Within r²SCAN, Y15CoSe16S16 (#1) is found to have a magnetic moment of 0.00 μ_B/atom. Within PBEsol, ordered TiGe0.5Si0.5 (#11) is found to have a magnetic moment of 0.00 μ_B/atom.